Calculated properties

Crystal; Space group; Theory; Result
Ti3Ni4Ga2; P-3m1, no. 164; DFT (r2SCAN); "interband ε2 at 0.5 eV 86; interband ε2 at 0.75 eV 49; interband ε2 at 1 eV 32; interband ε2 at 1.25 eV 27; interband ε2 at 1.5 eV 26; interband ε2 at 2 eV 17"
Sr2AuIn5; Cmcm, no. 63; DFT (r2SCAN); "interband ε2 at 3 eV 13; interband ε2 at 5 eV 3.4"
Sr3CuAu; C2/m, no. 12; DFT (r2SCAN); "interband ε2 at 3 eV 2.6; interband ε2 at 5 eV 3.0"
TcRu; P-6m2, no. 187; DFT (r2SCAN); "interband ε2 at 3 eV 35; interband ε2 at 5 eV 12"
TiFeNiPt; Pmmm, no. 47; DFT (r2SCAN); "interband ε2 at 3 eV 23; interband ε2 at 5 eV 6.7"
Sc6InS4; Cmcm, no. 63; DFT (r2SCAN); "interband ε2 at 0.5 eV 66; interband ε2 at 0.75 eV 41; interband ε2 at 1 eV 30; interband ε2 at 1.25 eV 23; interband ε2 at 1.5 eV 17; interband ε2 at 2 eV 11"
Ca2Ir2Si; C2/c, no. 15; DFT (r2SCAN); "interband ε2 at 3 eV 12; interband ε2 at 5 eV 6.3"
Nb2CuC; P6_3/mmc, no. 194; DFT (r2SCAN); "interband ε2 at 0.5 eV 47; interband ε2 at 0.75 eV 41; interband ε2 at 1 eV 33; interband ε2 at 1.25 eV 24; interband ε2 at 1.5 eV 24; interband ε2 at 2 eV 19"
SrPtAs; I41md; DFT (r2SCAN); "interband ε2 at 3 eV 6.0; interband ε2 at 5 eV 5.2"
Ba2MgAg6Ga; R-3m; DFT (r2SCAN); "interband ε2 at 0.5 eV 78; interband ε2 at 0.75 eV 60; interband ε2 at 1 eV 34; interband ε2 at 1.25 eV 24; interband ε2 at 1.5 eV 20; interband ε2 at 2 eV 11"
Sr2PtZn3Sn4; P-4m2, no. 115; DFT (r2SCAN); "interband ε2 at 3 eV 13; interband ε2 at 5 eV 6.6"
Ba3Pd2In9; Immm, no. 71; DFT (r2SCAN); "interband ε2 at 3 eV 13; interband ε2 at 5 eV 5.1"
Ca4PtAu; P4/mmm, no. 123; DFT (r2SCAN); "interband ε2 at 0.5 eV 23; interband ε2 at 0.75 eV 27; interband ε2 at 1 eV 25; interband ε2 at 1.25 eV 22; interband ε2 at 1.5 eV 26; interband ε2 at 2 eV 16"
Fe6AlSi5; Immm; DFT (r2SCAN); "interband ε2 at 3 eV 15; interband ε2 at 5 eV 7.1"
La6Ge3TeSe2; C2/m; r2SCAN+rVV10; "interband ε2 at 0.5 eV 18; interband ε2 at 0.75 eV 14; interband ε2 at 1 eV 13; interband ε2 at 1.25 eV 12; interband ε2 at 1.5 eV 11; interband ε2 at 2 eV 7.3"
Mg6Al7; R-3m, no. 166; DFT (r2SCAN); "interband ε2 at 3 eV 6.7; interband ε2 at 5 eV 1.4"
Sr3In8Ga3; Immm, no. 71; DFT (r2SCAN); "interband ε2 at 0.5 eV 94; interband ε2 at 0.75 eV 68; interband ε2 at 1 eV 46; interband ε2 at 1.25 eV 37; interband ε2 at 1.5 eV 29; interband ε2 at 2 eV 26"
In5Ga2Sn2; C2/m, no. 12; DFT (r2SCAN); "interband ε2 at 3 eV 9.9; interband ε2 at 5 eV 2.1"
PrNiGa2; Cmmm, no. 65; DFT (r2SCAN); "interband ε2 at 0.5 eV 39; interband ε2 at 0.75 eV 30; interband ε2 at 1 eV 26; interband ε2 at 1.25 eV 22; interband ε2 at 1.5 eV 19; interband ε2 at 2 eV 12"
NbCo2Ir; P4/mmm, no. 123; DFT (r2SCAN); "interband ε2 at 3 eV 29; interband ε2 at 5 eV 9.2"
Zr8C3O2; C2/m, no. 12; DFT (r2SCAN); "interband ε2 at 0.5 eV 59; interband ε2 at 0.75 eV 36; interband ε2 at 1 eV 32; interband ε2 at 1.25 eV 24; interband ε2 at 1.5 eV 19; interband ε2 at 2 eV 14"
La2RhS; Cmcm, no. 63; r2SCAN+rVV10; "interband ε2 at 3 eV 9.8; interband ε2 at 5 eV 6.8"
Mg2NbPd3; P4/mmm, no. 123; DFT (r2SCAN); "interband ε2 at 3 eV 11; interband ε2 at 5 eV 7.4"
Hf2TaNi; P4/mmm, no. 123; DFT (r2SCAN); "interband ε2 at 3 eV 12; interband ε2 at 5 eV 11"